Calculated properties

At the HSE06@PBE level, LiSbCl2I2 (space group P3m1) (at 3 GPa) shows a calculated smallest direct gap of 2.558 eV.
At the HSE06@PBE level, Al$_3$AsP$_2$ (space group No. 156) (uniaxial strain ε = -2.4% along [0001]) shows a calculated smallest direct gap of 3.036 eV.
At the hybrid DFT (HSE06) level, AuCl$_6$Na$_2$Y (space group No. 225) (P = 4 GPa) shows a calculated smallest direct gap of 3.616 eV.
At the PBE0@PBE level, CdS$_2$Zn (space group No. 8) (lattice parameters set to CdZnSe$_2$ values) shows a calculated smallest direct gap of 2.726 eV.
According to rSCAN, O2-LiCoO2 (space group P63mc) has a calculated smallest direct gap of 1.903 eV.
According to DFT-LDA, PbCdS2 (space group P3m1) has a calculated smallest direct gap of 1.675 eV.
According to SCAN, O$_4$Pb$_3$Sn (space group No. 107) (ε$_{biax}$ = -1.2% in the (001) plane) has a calculated smallest direct gap of 2.184 eV.
According to PBE0@PBE, Ba$_2$O$_6$PbZr (space group No. 225) (ε$_{biax}$ = +1.5% in the (111) plane) has a calculated smallest direct gap of 4.475 eV.
At the GFN1-xTB (tight binding) level, molybdenum sulfide selenide (space group No. 164) (ε$_{biax}$ = +0.8% in the (0001) plane) (remark: doubtful: it relaxed to a cell whose proportions differ from the given one's by over 8%) shows a calculated smallest direct gap of 0.534 eV.
At the DFT (PBEsol) level, titanium dioxide (space group No. 155) (lattice parameters set to SnO$_2$ values) shows a calculated smallest direct gap of 3.471 eV. Experimentally, unstrained TiO2 (anatase, I41/amd) has a smallest direct gap of 3.5 eV.
At the HSE06@PBE level, CdMg$_3$O$_4$ (space group No. 221) (ε$_{biax}$ = -1% in the (001) plane) shows a calculated smallest direct gap of 4.842 eV.
At the PBE+D3(BJ) level, S$_3$Se$_5$Sn$_3$Ti (space group No. 156) (ε$_{biax}$ = -0.5% in the (0001) plane) shows a calculated smallest direct gap of 0.335 eV.
At the BLYP level, wurtzite GeSi (+2.4% axial strain along [11-20] at fixed cross-section) (remark: doubtful: the gap is so narrow that the bands may be crossed or inverted) shows a calculated smallest direct gap of 0.046 eV.
At the GW (G0W0@PBE) level, Se5S (space group P1) (+2% uniaxial strain along [001]) shows a calculated smallest direct gap of 1.992 eV.
According to DFT-LDA, AlAs$_2$B$_4$N$_3$ (space group No. 8) has a calculated smallest direct gap of 1.361 eV.
At the HSE06@PBE level, a sheet of MoSeTe shows a calculated smallest direct gap of 1.603 eV.
At the HSEsol level, CNa$_4$O$_6$Si (space group No. 5) (P = 8 GPa) shows a calculated smallest direct gap of 5.067 eV.
At the DFT (PBE) level, AlAs$_2$Ga$_2$P (space group No. 156) shows a calculated smallest direct gap of 0.847 eV.
According to PBE0, rutile tin dioxide (space group No. 136) has a calculated smallest direct gap of 3.104 eV. In experiments on it, the band gap is 3.6 eV (bulk).
According to hybrid DFT (HSE06), H$_3$Li$_2$Na (space group No. 164) (uniaxial strain ε = +2% along [11-20]) has a calculated smallest direct gap of 4.837 eV.
According to hybrid DFT (HSE06), scandium aluminate (space group No. 160) has a calculated smallest direct gap of 6.272 eV.
At the AM05 level, 4H-silicon carbide shows a calculated smallest direct gap of 3.252 eV. Experimentally, SiC (3C, F-43m) has a smallest direct gap of 6.0 eV (298 K).
According to HSEsol, Pb2STe (space group C2/m) has a calculated smallest direct gap of 0.911 eV.
According to hybrid DFT (HSE06), natisite-type GeLi$_2$O$_5$Ti has a calculated smallest direct gap of 5.786 eV.